Simulation summary

Calculations on the gas-phase protolysis Ru(NH2)F4 + NH3 → Ru(NH2)2F3 + HF with transition-state theory with Eckart tunneling on CCSD(T)//ωB97X-D3(BJ) (remark: the same calculation in ωB97M-V missed its lab check on rates; overstated, as the saddle lies below the reactants; its basis overbinds saddles with such heavy atoms, so the barrier is probably too low) yield a log10(k$_∞$/cm³ molecule⁻¹ s⁻¹) at 100 °C of -9.3, a log10(k$_∞$/cm³ molecule⁻¹ s⁻¹) at 200 °C of -9.6, a log10(k$_∞$/cm³ molecule⁻¹ s⁻¹) at 300 °C of -10.2 and a log10(k$_∞$/cm³ molecule⁻¹ s⁻¹) at 400 °C of -10.6.

Calculations on the protolytic elimination of HF from SiH$_3$F + H$_2$ to form SiH$_4$ in the gas phase with transition-state theory with Eckart tunneling on ωB97M-V//ωB97X-D3(BJ) (remark: this method missed its lab check on rates) yield a log10(k$_∞$/cm³ molecule⁻¹ s⁻¹) at 100 °C of -45.0, a log10(k$_∞$/cm³ molecule⁻¹ s⁻¹) at 200 °C of -37.9, a log10(k$_∞$/cm³ molecule⁻¹ s⁻¹) at 300 °C of -33.3 and a log10(k$_∞$/cm³ molecule⁻¹ s⁻¹) at 400 °C of -30.0.

With transition-state theory with Eckart tunneling on r2SCAN-D4//ωB97X-D3(BJ), we obtain for the bimolecular gas-phase exchange AlH(CH$_3$)$_2$ + SiH(CH$_3$)$_3$ → AlH$_2$(CH$_3$) + Si(CH$_3$)$_4$ (remark: not checked against measurements) a log10(k$_∞$/cm³ molecule⁻¹ s⁻¹) at 100 °C of -26.6, a log10(k$_∞$/cm³ molecule⁻¹ s⁻¹) at 200 °C of -24.2, a log10(k$_∞$/cm³ molecule⁻¹ s⁻¹) at 300 °C of -22.6 and a log10(k$_∞$/cm³ molecule⁻¹ s⁻¹) at 400 °C of -21.4.

Calculations on the gas-phase oxidative addition Ru(CH2CHCH2)2 + CH3OH → RuH(CH2CHCH2)2(CH3O) with transition-state theory with Eckart tunneling on PW6B95-D3(BJ)//ωB97X-D3(BJ) (remark: the same calculation in ωB97M-V missed its lab check on rates; may be far slower at low pressure) yield a log10(k$_∞$/cm³ molecule⁻¹ s⁻¹) at 100 °C of -19.5, a log10(k$_∞$/cm³ molecule⁻¹ s⁻¹) at 200 °C of -18.5, a log10(k$_∞$/cm³ molecule⁻¹ s⁻¹) at 300 °C of -17.8 and a log10(k$_∞$/cm³ molecule⁻¹ s⁻¹) at 400 °C of -17.2.

With transition-state theory with Eckart tunneling on r2SCAN-D4//ωB97X-D3(BJ), we obtain for the gas-phase oxidative addition Ir(EtCp)(CO) + CH3CH2I → Ir(C2H5)(EtCp)I(CO) (remark: the same calculation in ωB97M-V missed its lab check on rates; needs a change of spin, so may be far slower; overstated, as the saddle lies below the reactants; may be far slower at low pressure; a path in another spin may be far faster; strong spin-orbit coupling is left out; backside and radical paths weren't searched) a log10 of the HPL rate coefficient (cm³ molecule⁻¹ s⁻¹) on the singlet PES at 100 °C of -10.9, a log10 of the HPL rate coefficient (cm³ molecule⁻¹ s⁻¹) on the singlet PES at 200 °C of -12.0, a log10 of the HPL rate coefficient (cm³ molecule⁻¹ s⁻¹) on the singlet PES at 300 °C of -12.8 and a log10 of the HPL rate coefficient (cm³ molecule⁻¹ s⁻¹) on the singlet PES at 400 °C of -13.3.

With transition-state theory with Eckart tunneling on PW6B95-D3(BJ)//ωB97X-D3(BJ), we obtain for the gas-phase protolysis Sc(Me-amd)Cp2 + HCl → ScCp2Cl + HMe-amd (HMe-amd: N,N'-dimethylacetamidine, Me-amd: N,N'-dimethylacetamidinate) (remark: the same calculation in ωB97M-V missed its lab check on rates; overstated, as the saddle lies below the reactants) a log10(k$_∞$/cm³ molecule⁻¹ s⁻¹) at 100 °C of -13.9, a log10(k$_∞$/cm³ molecule⁻¹ s⁻¹) at 200 °C of -14.1, a log10(k$_∞$/cm³ molecule⁻¹ s⁻¹) at 300 °C of -14.3 and a log10(k$_∞$/cm³ molecule⁻¹ s⁻¹) at 400 °C of -14.3.

With transition-state theory with Eckart tunneling on CCSD(T)//ωB97X-D3(BJ), we obtain for the protolytic elimination of HBr from SiBr(OH)$_3$ + H$_2$O to form Si(OH)$_4$ in the gas phase (remark: the same calculation in ωB97M-V missed its lab check on rates; its basis overbinds saddles with such heavy atoms, so the barrier is probably too low) a log10(k$_∞$/cm³ molecule⁻¹ s⁻¹) at 100 °C of -22.0, a log10(k$_∞$/cm³ molecule⁻¹ s⁻¹) at 200 °C of -20.4, a log10(k$_∞$/cm³ molecule⁻¹ s⁻¹) at 300 °C of -19.3 and a log10(k$_∞$/cm³ molecule⁻¹ s⁻¹) at 400 °C of -18.5.

With transition-state theory with Eckart tunneling on ωB97M-V//ωB97X-D3(BJ), we obtain for the gas-phase oxygen transfer Pt(acac)2 + N2O → PtO(acac)2 + N2 (acac: acetylacetonate) (remark: this method missed its lab check on rates; a far lower saddle may exist) a log10(k$_∞$/cm³ molecule⁻¹ s⁻¹) at 100 °C of -39.2, a log10(k$_∞$/cm³ molecule⁻¹ s⁻¹) at 200 °C of -33.5, a log10(k$_∞$/cm³ molecule⁻¹ s⁻¹) at 300 °C of -29.8 and a log10(k$_∞$/cm³ molecule⁻¹ s⁻¹) at 400 °C of -27.1.

With transition-state theory with Eckart tunneling on PBE0-D3(BJ)//ωB97X-D3(BJ), we obtain for the gas-phase ligand exchange WOF4 + Al(C2H5)3 → WO(C2H5)F3 + Al(C2H5)2F (remark: not checked against measurements; overstated, as the saddle lies below the reactants) a log10(k$_∞$/cm³ molecule⁻¹ s⁻¹) at 100 °C of -11.5, a log10(k$_∞$/cm³ molecule⁻¹ s⁻¹) at 200 °C of -12.3, a log10(k$_∞$/cm³ molecule⁻¹ s⁻¹) at 300 °C of -12.8 and a log10(k$_∞$/cm³ molecule⁻¹ s⁻¹) at 400 °C of -13.1.

With transition-state theory with Eckart tunneling on r2SCAN-D4//ωB97X-D3(BJ), we obtain for the protolytic elimination of HCl from Sn(OH)$_3$Cl + H$_2$O to form Sn(OH)$_4$ in the gas phase (remark: the same calculation in ωB97M-V missed its lab check on rates) a log10(k$_∞$/cm³ molecule⁻¹ s⁻¹) at 100 °C of -18.4, a log10(k$_∞$/cm³ molecule⁻¹ s⁻¹) at 200 °C of -17.2, a log10(k$_∞$/cm³ molecule⁻¹ s⁻¹) at 300 °C of -16.6 and a log10(k$_∞$/cm³ molecule⁻¹ s⁻¹) at 400 °C of -16.2.

Calculations on the gas-phase ligand exchange Sc(Me-amd)Cp2 + Si2H6 → ScHCp2 + CH3NC(CH3)N(CH3)SiH2SiH3 (Me-amd: N,N'-dimethylacetamidinate) with transition-state theory with Eckart tunneling on ωB97M-V//ωB97X-D3(BJ) (remark: not checked against measurements) yield a log10(k$_∞$/cm³ molecule⁻¹ s⁻¹) at 100 °C of -28.5, a log10(k$_∞$/cm³ molecule⁻¹ s⁻¹) at 200 °C of -24.4, a log10(k$_∞$/cm³ molecule⁻¹ s⁻¹) at 300 °C of -22.7 and a log10(k$_∞$/cm³ molecule⁻¹ s⁻¹) at 400 °C of -21.7.

With transition-state theory with Eckart tunneling on PBE0-D3(BJ)//ωB97X-D3(BJ), we obtain for the homogeneous gas reaction WO$_2$Cl$_2$ + GeH$_3$ → WO$_2$Cl + GeH$_3$Cl (abstraction route) (remark: not checked against measurements; strong spin-orbit coupling is left out) a log10(k$_∞$/cm³ molecule⁻¹ s⁻¹) at 100 °C of -15.2, a log10(k$_∞$/cm³ molecule⁻¹ s⁻¹) at 200 °C of -14.8, a log10(k$_∞$/cm³ molecule⁻¹ s⁻¹) at 300 °C of -14.6 and a log10(k$_∞$/cm³ molecule⁻¹ s⁻¹) at 400 °C of -14.4.

Calculations on the bimolecular gas-phase exchange Nb(CH$_3$)$_3$Cl$_2$ + BH$_3$ → NbH(CH$_3$)$_2$Cl$_2$ + BH$_2$CH$_3$ with transition-state theory with Eckart tunneling on PBE0-D3(BJ)//ωB97X-D3(BJ) (remark: not checked against measurements; part of the path wasn't followed, so the barrier may be higher) yield a log10(k$_∞$/cm³ molecule⁻¹ s⁻¹) at 100 °C of -16.0, a log10(k$_∞$/cm³ molecule⁻¹ s⁻¹) at 200 °C of -15.3, a log10(k$_∞$/cm³ molecule⁻¹ s⁻¹) at 300 °C of -14.8 and a log10(k$_∞$/cm³ molecule⁻¹ s⁻¹) at 400 °C of -14.4.

Calculations on the gas-phase ligand exchange Cu(P(CH3)3)(acac) + SiH3N(CH3)2 → Cu(N(CH3)2)(P(CH3)3) + SiH3OC(CH3)(CHC(CH3)(O)) (acac: acetylacetonate) with transition-state theory with Eckart tunneling on ωB97M-V//ωB97X-D3(BJ) (remark: not checked against measurements; in ωB97M-V at 300 °C it's limited by the products' separation, so only an upper bound) yield a log10(k$_∞$/cm³ molecule⁻¹ s⁻¹) at 100 °C of -26.1, a log10(k$_∞$/cm³ molecule⁻¹ s⁻¹) at 200 °C of -22.5, a log10(k$_∞$/cm³ molecule⁻¹ s⁻¹) at 300 °C of -20.3 and a log10(k$_∞$/cm³ molecule⁻¹ s⁻¹) at 400 °C of -19.3.

Calculations on the bimolecular gas-phase exchange SnCl$_4$ + Ga(CH$_3$)$_3$ → Sn(CH$_3$)Cl$_3$ + Ga(CH$_3$)$_2$Cl with transition-state theory with Eckart tunneling on PBE0-D3(BJ)//ωB97X-D3(BJ) (remark: not checked against measurements) yield a log10(k$_∞$/cm³ molecule⁻¹ s⁻¹) at 100 °C of -17.4, a log10(k$_∞$/cm³ molecule⁻¹ s⁻¹) at 200 °C of -16.8, a log10(k$_∞$/cm³ molecule⁻¹ s⁻¹) at 300 °C of -16.4 and a log10(k$_∞$/cm³ molecule⁻¹ s⁻¹) at 400 °C of -16.1.

With transition-state theory with Eckart tunneling on PBE0-D3(BJ)//ωB97X-D3(BJ), we obtain for the protolytic elimination of H$_2$ from SiHCl$_2$I + HI to form SiCl$_2$I$_2$ in the gas phase (remark: the same calculation in ωB97M-V missed its lab check on rates) a log10(k$_∞$/cm³ molecule⁻¹ s⁻¹) at 100 °C of -35.7, a log10(k$_∞$/cm³ molecule⁻¹ s⁻¹) at 200 °C of -31.0, a log10(k$_∞$/cm³ molecule⁻¹ s⁻¹) at 300 °C of -27.9 and a log10(k$_∞$/cm³ molecule⁻¹ s⁻¹) at 400 °C of -25.7.

With transition-state theory with Eckart tunneling on ωB97M-V//ωB97X-D3(BJ), we obtain for the protolytic elimination of HCl from WO$_2$(NH$_2$)Cl + NH$_3$ to form WO$_2$(NH$_2$)$_2$ in the gas phase (remark: this method missed its lab check on rates) a log10(k$_∞$/cm³ molecule⁻¹ s⁻¹) at 100 °C of -21.7, a log10(k$_∞$/cm³ molecule⁻¹ s⁻¹) at 200 °C of -19.9, a log10(k$_∞$/cm³ molecule⁻¹ s⁻¹) at 300 °C of -18.8 and a log10(k$_∞$/cm³ molecule⁻¹ s⁻¹) at 400 °C of -17.9.

Calculations on the gas-phase abstraction Ru(acac)3 + H → Ru(CH3C(O)CHC(CH2)O)(acac)2 + H2 (acac: acetylacetonate) with transition-state theory with Eckart tunneling on r2SCAN-D4//ωB97X-D3(BJ) (remark: not checked against measurements) yield a log10(k$_∞$/cm³ molecule⁻¹ s⁻¹) at 100 °C of -10.2, a log10(k$_∞$/cm³ molecule⁻¹ s⁻¹) at 200 °C of -10.3, a log10(k$_∞$/cm³ molecule⁻¹ s⁻¹) at 300 °C of -10.3 and a log10(k$_∞$/cm³ molecule⁻¹ s⁻¹) at 400 °C of -10.3.

With transition-state theory with Eckart tunneling on PW6B95-D3(BJ)//ωB97X-D3(BJ), we obtain for the gas-phase oxidative addition of SiHCl$_3$ to RhH(CO)$_3$ to form RhH$_2$(SiCl$_3$)(CO)$_3$ (remark: the same calculation in ωB97M-V missed its lab check on rates; overstated, as the saddle lies below the reactants; may be far slower at low pressure) a log10(k$_∞$/cm³ molecule⁻¹ s⁻¹) at 100 °C of -14.6, a log10(k$_∞$/cm³ molecule⁻¹ s⁻¹) at 200 °C of -14.8, a log10(k$_∞$/cm³ molecule⁻¹ s⁻¹) at 300 °C of -15.0 and a log10(k$_∞$/cm³ molecule⁻¹ s⁻¹) at 400 °C of -15.0.

Calculations on the gas-phase proton-transfer reaction W(OH)2F4 + H2O → W(OH)3F3 + HF with transition-state theory with Eckart tunneling on ωB97M-V//ωB97X-D3(BJ) (remark: this method missed its lab check on rates) yield a log10(k$_∞$/cm³ molecule⁻¹ s⁻¹) at 100 °C of -23.0, a log10(k$_∞$/cm³ molecule⁻¹ s⁻¹) at 200 °C of -21.3, a log10(k$_∞$/cm³ molecule⁻¹ s⁻¹) at 300 °C of -20.2 and a log10(k$_∞$/cm³ molecule⁻¹ s⁻¹) at 400 °C of -19.5.

With transition-state theory with Eckart tunneling on ωB97M-V//ωB97X-D3(BJ), we obtain for the abstraction Ru(CH2CHCHCH2)(PhEt)(g) + Br(g) → Ru(cyclo[C(CHCH$_3$)CHCHCHCHCH])(CH$_2$CHCHCH$_2$)(g) + HBr(g) (PhEt: ethylbenzene) (remark: not checked against measurements; the pair may be trapped as a complex) a log10(k$_∞$/cm³ molecule⁻¹ s⁻¹) at 100 °C of -12.4, a log10(k$_∞$/cm³ molecule⁻¹ s⁻¹) at 200 °C of -12.3, a log10(k$_∞$/cm³ molecule⁻¹ s⁻¹) at 300 °C of -12.2 and a log10(k$_∞$/cm³ molecule⁻¹ s⁻¹) at 400 °C of -12.1.

Calculations on the gas-phase protolysis Ir(Me-amd)(CO)$_2$ + HCl → IrCl(CO)$_2$ + HMe-amd (HMe-amd: N,N'-dimethylacetamidine, Me-amd: N,N'-dimethylacetamidinate) with transition-state theory with Eckart tunneling on r2SCAN-D4//ωB97X-D3(BJ) (remark: the same calculation in ωB97M-V missed its lab check on rates; overstated, as the saddle lies below the reactants; the pair may be trapped as a complex) yield a log10(k$_∞$/cm³ molecule⁻¹ s⁻¹) at 100 °C of -15.8, a log10(k$_∞$/cm³ molecule⁻¹ s⁻¹) at 200 °C of -14.1, a log10(k$_∞$/cm³ molecule⁻¹ s⁻¹) at 300 °C of -13.9 and a log10(k$_∞$/cm³ molecule⁻¹ s⁻¹) at 400 °C of -13.8.

Calculations on the gas-phase reaction of Rh(hfac)(CO)$_2$ with HI to give RhH(hfac)I(CO)$_2$ (hfac: hexafluoroacetylacetonate) with transition-state theory with Eckart tunneling on PW6B95-D3(BJ)//ωB97X-D3(BJ) (remark: the same calculation in ωB97M-V missed its lab check on rates; may be far slower at low pressure) yield a log10(k$_∞$/cm³ molecule⁻¹ s⁻¹) at 100 °C of -20.0, a log10(k$_∞$/cm³ molecule⁻¹ s⁻¹) at 200 °C of -18.7, a log10(k$_∞$/cm³ molecule⁻¹ s⁻¹) at 300 °C of -17.9 and a log10(k$_∞$/cm³ molecule⁻¹ s⁻¹) at 400 °C of -17.2.

Calculations on the gas-phase protolysis PtCl2(CO)2 + CH3CH2OH → Pt(CH3CH2O)Cl(CO)2 + HCl with transition-state theory with Eckart tunneling on PW6B95-D3(BJ)//ωB97X-D3(BJ) (remark: the same calculation in ωB97M-V missed its lab check on rates) yield a log10(k$_∞$/cm³ molecule⁻¹ s⁻¹) at 100 °C of -28.0, a log10(k$_∞$/cm³ molecule⁻¹ s⁻¹) at 200 °C of -25.3, a log10(k$_∞$/cm³ molecule⁻¹ s⁻¹) at 300 °C of -23.5 and a log10(k$_∞$/cm³ molecule⁻¹ s⁻¹) at 400 °C of -22.2.

Calculations on the gas-phase addition Mo((CH3)3CN)2Cl2 + CH3OH → Mo((CH3)3CNH)((CH3)3CN)(CH3O)Cl2 with transition-state theory with Eckart tunneling on ωB97M-V//ωB97X-D3(BJ) (remark: not checked against measurements; may be far slower at low pressure) yield a log10(k$_∞$/cm³ molecule⁻¹ s⁻¹) at 100 °C of -20.5, a log10(k$_∞$/cm³ molecule⁻¹ s⁻¹) at 200 °C of -19.5, a log10(k$_∞$/cm³ molecule⁻¹ s⁻¹) at 300 °C of -18.7 and a log10(k$_∞$/cm³ molecule⁻¹ s⁻¹) at 400 °C of -18.2.

With transition-state theory with Eckart tunneling on PBE0-D3(BJ)//ωB97X-D3(BJ), we obtain for the gas-phase reaction Ru(C2H5)Cp(CO)2 + Si(CH3)(OSiH3)3 → Ru(CH3)Cp(CO)2 + Si(OSiH3)3(CH2CH3) (second reactant: a molecular model of a methyl; surface modeled: a low-k organosilicate) (remark: not checked against measurements; part of the path wasn't followed, so the barrier may be higher; another path may be far faster) a log10(k$_∞$/cm³ molecule⁻¹ s⁻¹) at 100 °C of -55.9, a log10(k$_∞$/cm³ molecule⁻¹ s⁻¹) at 200 °C of -47.8, a log10(k$_∞$/cm³ molecule⁻¹ s⁻¹) at 300 °C of -42.4 and a log10(k$_∞$/cm³ molecule⁻¹ s⁻¹) at 400 °C of -38.7.

With transition-state theory with Eckart tunneling on PBE0-D3(BJ)//ωB97X-D3(BJ), we obtain for the protolytic elimination of CH$_3$OH from TaH(CH$_3$O)$_4$ + H$_2$ to form TaH$_2$(CH$_3$O)$_3$ in the gas phase (remark: the same calculation in ωB97M-V missed its lab check on rates) a log10(k$_∞$/cm³ molecule⁻¹ s⁻¹) at 100 °C of -28.5, a log10(k$_∞$/cm³ molecule⁻¹ s⁻¹) at 200 °C of -25.0, a log10(k$_∞$/cm³ molecule⁻¹ s⁻¹) at 300 °C of -22.7 and a log10(k$_∞$/cm³ molecule⁻¹ s⁻¹) at 400 °C of -21.1.

Calculations on the bimolecular gas-phase exchange TaF$_5$ + GeH$_4$ → TaHF$_4$ + GeH$_3$F with transition-state theory with Eckart tunneling on CCSD(T)//ωB97X-D3(BJ) (remark: not checked against measurements; its basis overbinds saddles with such heavy atoms, so the barrier is probably too low) yield a log10(k$_∞$/cm³ molecule⁻¹ s⁻¹) at 100 °C of -26.7, a log10(k$_∞$/cm³ molecule⁻¹ s⁻¹) at 200 °C of -23.7, a log10(k$_∞$/cm³ molecule⁻¹ s⁻¹) at 300 °C of -21.8 and a log10(k$_∞$/cm³ molecule⁻¹ s⁻¹) at 400 °C of -20.4.

Calculations on the gas-phase oxidative addition IrCl3 + CH4 → IrH(CH3)Cl3 with transition-state theory with Eckart tunneling on PBE0-D3(BJ)//ωB97X-D3(BJ) (remark: the same calculation in ωB97M-V missed its lab check on rates; part of the path wasn't followed, so the barrier may be higher; needs a change of spin, so may be far slower; may be far slower at low pressure; strong spin-orbit coupling is left out) yield a log10 of the high-pressure-limit rate constant (cm³ molecule⁻¹ s⁻¹) for the triplet pathway at 100 °C of -16.3, a log10 of the high-pressure-limit rate constant (cm³ molecule⁻¹ s⁻¹) for the triplet pathway at 200 °C of -15.6, a log10 of the high-pressure-limit rate constant (cm³ molecule⁻¹ s⁻¹) for the triplet pathway at 300 °C of -15.1 and a log10 of the high-pressure-limit rate constant (cm³ molecule⁻¹ s⁻¹) for the triplet pathway at 400 °C of -14.6.

With transition-state theory with Eckart tunneling on CCSD(T)//ωB97X-D3(BJ), we obtain for the protolytic elimination of HCl from SiHCl$_2$OCH$_3$ + CH$_3$OH to form SiHCl(OCH$_3$)$_2$ in the gas phase (remark: the same calculation in ωB97M-V missed its lab check on rates; part of the path wasn't followed, so the barrier may be higher) a log10(k$_∞$/cm³ molecule⁻¹ s⁻¹) at 100 °C of -22.3, a log10(k$_∞$/cm³ molecule⁻¹ s⁻¹) at 200 °C of -20.7, a log10(k$_∞$/cm³ molecule⁻¹ s⁻¹) at 300 °C of -19.6 and a log10(k$_∞$/cm³ molecule⁻¹ s⁻¹) at 400 °C of -18.9.

With transition-state theory with Eckart tunneling on PBE0-D3(BJ)//ωB97X-D3(BJ), we obtain for the gas-phase protolysis Al(CH3)2F + HF → Al(CH3)F2 + CH4 (remark: the same calculation in ωB97M-V missed its lab check on rates; overstated, as the saddle lies below the reactants) a log10(k$_∞$/cm³ molecule⁻¹ s⁻¹) at 100 °C of -9.9, a log10(k$_∞$/cm³ molecule⁻¹ s⁻¹) at 200 °C of -10.5, a log10(k$_∞$/cm³ molecule⁻¹ s⁻¹) at 300 °C of -10.9 and a log10(k$_∞$/cm³ molecule⁻¹ s⁻¹) at 400 °C of -11.2.

Calculations on the gas-phase ligand exchange B(CH3)3 + GeH4 → BH(CH3)2 + GeH3CH3 with transition-state theory with Eckart tunneling on CCSD(T)//ωB97X-D3(BJ) (remark: not checked against measurements; its basis overbinds saddles with such heavy atoms, so the barrier is probably too low) yield a log10(k$_∞$/cm³ molecule⁻¹ s⁻¹) at 100 °C of -34.2, a log10(k$_∞$/cm³ molecule⁻¹ s⁻¹) at 200 °C of -29.9, a log10(k$_∞$/cm³ molecule⁻¹ s⁻¹) at 300 °C of -27.0 and a log10(k$_∞$/cm³ molecule⁻¹ s⁻¹) at 400 °C of -25.0.